DFT results

| formula | space group | case | functional | remark | result |
|---|---|---|---|---|---|
| gaseous BCl2(OSiH3) | - | - | PBE0-D3(BJ) | - | μ 1.76 D; E_HOMO -9.01 eV; calculated HOMO–LUMO gap 8.33 eV; zero-point energy (ZPE) 96.7 kJ/mol; S° at T = 298 K 351 J/(mol K); harmonic frequency of the strongest IR band 1401 1/cm |
| CH3CHOH on Rh(111) with 9.9 preadsorbed CO per nm² | - | lateral cell area: 1.01 nm² | rev-vdW-DF2 | this method missed its lab check on clean surfaces; includes a transfer of charge that depends on the cell, and is probably overstated; it binds differently on the clean surface | adsorption energy relative to that on the clean surface (positive = destabilized) -0.07 eV |
| gaseous WF5 | - | - | ωB97M-V//PBE0-D3(BJ) | - | ground-state spin multiplicity, M = 2S + 1 2 |
| ZrCp(NMe2)3 adsorbed on a free monolayer of MoS2 | - | non-dissociative adsorption, θ = 0.72 nm⁻² | r²SCAN+rVV10 | - | shortest nonbonded distance from H of the adsorbed species to S of the substrate surface 2.74 angstrom; largest change in Zr-C bond length on adsorption -0.052 angstrom; largest change in Zr-N bond length on adsorption 0.027 angstrom |
| the gas-phase silylation Mo(CH2CHCH2)Cp(CO)2 + SiH4 → Mo(SiH3)Cp(CO)2 + CH3CHCH2 | - | - | transition-state theory with Eckart tunneling on PW6B95-D3(BJ)//ωB97X-D3(BJ) | not checked against measurements; part of the path wasn't followed, so the barrier may be higher | log10(k∞/cm³ molecule⁻¹ s⁻¹) at 100 °C -29.3; log10(k∞/cm³ molecule⁻¹ s⁻¹) at 200 °C -25.8; log10(k∞/cm³ molecule⁻¹ s⁻¹) at 300 °C -23.5; log10(k∞/cm³ molecule⁻¹ s⁻¹) at 400 °C -21.9 |
| RhAl (rhodium aluminide) | Pm-3m, #221 | interstitial fluorine (F_i) diffusion, rate-limiting transition state for 3D diffusion, F with 3 Al and 2 Rh neighbors | r2SCAN meta-GGA | - | lower vibrational energy ħω of F perpendicular to the migration path (host atoms fixed) 54 meV; higher vibrational energy ħω of F perpendicular to the migration path (host atoms fixed) 66 meV |
| Ca2CdPd2 | Immm, #71 | r2SCAN-optimized geometry with lattice parameters a < b < c | PBEsol + Boltzmann transport with a constant mean free path | the same calculation in r2SCAN missed its lab check | apparent charge-carrier density from the modulus of the mean Hall constant at 295 K 31.0 ×10²² cm⁻³; μH(295 K) per nm of mean free path 0.142 cm²/(V s) |
| a-InGaZnO4 (low density, 4.75 g/cc) | - | H atom (of a hydroxyl; nearest O at 0.966 and 2.61 Å; its O has Ga at 1.97 Å (which has 4 O), In at 2.24 Å (5 O), Zn at 2.31 Å (5 O)) at interstitial H (charge +1; as a hydroxyl; nearest metals Ga at 2.4 Å, In at 2.6 Å, Zn at 2.8 Å, Ga at 3.2 Å and Zn at 3.3 Å) | r2SCAN meta-GGA | such values missed their lab check, which had only other elements; a learned potential made the glass | ²H C_Q 0.306 MHz; quadrupole asymmetry parameter η 0.06 |